Computed values

compound, symmetry, functional, theoretical band-gap energy [eV]
Y2Br3, #12, hybrid DFT (HSE06), 1.2